Simulation summary

[DFT-HSE06] Zn8Pt2Mn(010) surface (Immm), 10.5 Å thick film (remark: not the ground state; doubtful: it includes the strain energy of another functional's geometry): surface energy σ = 0.8 J/m2
[DFT-r2SCAN] GaRhLa(10-10) surface (P-62m), 12.3 Å thick film: surface energy σ = 1.1 J/m2
[DFT-PBEsol] ZnSrLiF6(11-20) surface (P312), 7.7 Å thick film: surface energy σ = 0.4 J/m2
[DFT-PBEsol] Ag3Mg4Ge(11-20) surface (R-3m), 9.3 Å thick film: surface energy σ = 0.8 J/m2
[SevenNet-l3i5 (machine-learned potential)] AuBaO2(11-20) surface (R-3m), 4.2 Å thick film: surface energy σ = 0.4 J/m2
[DFT-r2SCAN] Zr3YC2S2(11-20) surface (P3m1), 3.4 Å thick film: surface energy σ = 1.6 J/m2
[DFT-r2SCAN] Ta2Ni3 (P4/nmm), (100) surface, 7.8 Å film: surface energy σ = 3.1 J/m2
[DFT-PBEsol] CaY2Te3 (P-3m1), (11-20) surface, 8.7 Å film: surface energy σ = 0.8 J/m2
[DFT-r2SCAN] VLuO3(001) surface (Pnma), 10.3 Å thick film: surface energy σ = 1.7 J/m2
[vdW-DF-cx] Rh2KP2(101) surface (I4/mmm), 3.7 Å thick film (remark: doubtful: it includes the strain energy of another functional's geometry): surface energy σ = 1.3 J/m2
[HISS] CuNiSrSi(11-20) surface (P-6m2), 10.1 Å thick film (remark: doubtful: it includes the strain energy of another functional's geometry): surface energy σ = 1.2 J/m2
[PET-OMat-S (machine-learned potential)] Ti2Te3(100) surface (C2/m), 12.0 Å thick film: surface energy σ = 0.1 J/m2
[vdW-DF2] CuTiSb(001) surface (I4/mmm), 20.1 Å thick film: surface energy σ = 0.5 J/m2
[DFT-r2SCAN] GaRuU(10-10) surface (P-62m), 11.6 Å thick film (remark: doubtful): surface energy σ = 1.6 J/m2
[r²SCAN+rVV10] CoNiCu3 (R3m), (11-20) surface, 3.7 Å film (remark: doubtful: it includes the strain energy of another functional's geometry): surface energy σ = 2.4 J/m2
[vdW-DF3-opt1] Sc2AlNbO7 (Cm), (010) surface, 4.4 Å film (remark: doubtful: it includes the strain energy of another functional's geometry): surface energy σ = 1.5 J/m2